formula  symmetry  functional  single-crystal elastic constant C33 [GPa]  single-crystal elastic constant C44 [GPa]  isotropic Poisson ratio (VRH)  longitudinal acoustic velocity (polycrystalline average) [km s⁻¹]  polycrystalline transverse sound velocity [km s⁻¹]  Debye temperature from elastic constants [K]
NiCu2Ag  P4/mmm  GGA-PBEsol  193.1  86.83  0.352  4.899  2.341  338.6